First-principles data

We ran DFT-r2SCAN on orthorhombic Ir5Mn3 [No. 65] and found that its magnetic moment per atom is 0.3 μB per atom.
When Ca8Ag2Si [Cm] is calculated with DFT-r2SCAN, the bulk resistivity times mean free path along the axis where the product is largest is 68.9 ×10⁻¹⁶ Ω m² and the transport spin polarisation is 38 %.